RuOs2Al2Ge3 (P-4n2, tetragonal) was studied in DFT-HSE06, where its calculated Eg (direct) equals 1.07 eV, its volumetric mass density equals 10.67 g cm⁻³ and its formation energy with respect to competing phases equals 40 meV/atom.